Calculations on the reaction AlH(N(CH3)3)* → Al(N(CH3)3)* + H* on Al/Cu-terminated η2-CuAl(001) (axes b < c < a) with rev-vdW-DF2 yield a Al-H distance in the transition state (breaking bond) of 2.64 Å, a magnitude of the transition state's imaginary frequency (rigid slab) of 285 cm-1, a net Bader charge on the adsorbate in the transition state of 0.30 e and a zero-point correction to the forward barrier of -0.07 eV.

Calculations on surface decomposition of AlH(CH3)2Cl* to Al(CH3)2Cl* + H* on the Al termination of Al3Ta(110) with rev-vdW-DF2 yield a Al-H distance in the transition state (breaking bond) of 2.15 Å, a magnitude of the transition state's imaginary frequency (rigid slab) of 96 cm-1, a net Bader charge on the adsorbate in the transition state of -1.47 e and a zero-point correction to the forward barrier of -0.05 eV.

With rev-vdW-DF2, we obtain for the reaction AlH3(N(CH3)3)* → AlH2(N(CH3)3)* + H* on Al/Ni-terminated NiAl(110) precovered with 2.4 dmap per nm² (1.64 nm² cell, dmap: 1-dimethylamino-2-propoxide) (remark: the layer has a lower arrangement that the search missed) a Al-H distance in the transition state (breaking bond) of 2.43 Å, a magnitude of the transition state's imaginary frequency (rigid slab) of 474 cm-1, a net Bader charge on the adsorbate in the transition state of 0.39 e and a zero-point correction to the forward barrier of -0.05 eV.

With rev-vdW-DF2, we obtain for the reaction AlH2(Me-amd)* → AlH(Me-amd)* + H* on Al-terminated Ni2Al3(10-11) (Me-amd: N,N'-dimethylacetamidinate) a Al-H distance in the transition state (breaking bond) of 2.31 Å, a magnitude of the transition state's imaginary frequency (rigid slab) of 559 cm-1 and a zero-point correction to the forward barrier of -0.09 eV.